Simulation summary

Compound & Symmetry & Method & Compression modulus [GPa] \\
\hline
Ir-Pt-Pd-Al compound Ir$_3$PtPd$_3$Al & #15 & PBEsol & 269 \\